Calculated properties

At the transition-state theory on rev-vdW-DF2//r²SCAN+rVV10 level, the reaction O-H* + Ta(NMe2)5 → O-Ta(NMe2)4* + HNMe2 (Ta(NMe2)5 = pentakis(dimethylamido)tantalum) at a full inhibitor layer of (dimethylamino)trimethylsilane (bound by SiMe3(NMe2) + H* → SiC3H9* + C2H7N; 2.8 per nm²) on amorphous SiO2 with 4.1×10¹⁴ OH/cm² (1.45 nm² cell, gas at 10 Pa) (remark: not checked against measurements; a higher saddle may lie on the way; one patch of a glass that a learned potential made; the slab has a lower form; with estimated vibrations) shows an activation energy for reaction out of the adsorbed state from the Arrhenius equation at 250 °C of 3.30 eV, a log10 k_fwd (k_fwd in s⁻¹, adsorbed reactant) at 250 °C of -19.1 and a base-10 logarithm of the reactive sticking coefficient, 250 °C of -37.5.

According to transition-state theory on rev-vdW-DF2//r²SCAN+rVV10, the reaction C6H6N* + H2 → aniline + H* at a full inhibitor layer of aniline (bound by aniline → C6H6N* + ½ H2; 2.0 per nm²) on W(110) (clean surface) (1.48 nm² cell, gas at 10 Pa) (remark: r2SCAN+rVV10 missed its lab check on layers' densities and losses; a barrierless path may exist; includes a rearrangement of the surface; the adsorbed molecule has a nearly broken bond; the saddle covers only part of the step) has an activation energy for reaction out of the adsorbed state from the Arrhenius equation at 250 °C of 0.13 eV and a log10 k_fwd (k_fwd in s⁻¹, adsorbed reactant) at 250 °C of 11.7.